compound & symmetry & method & lead of the lowest order, collinear or not, over parallel spins [meV per magnetic atom] \\
\hline
Zr2Fe2GeSi & P-6 & DFT-r2SCAN & 72 \\
V13O16 & #217 & DFT-r2SCAN & 222 \\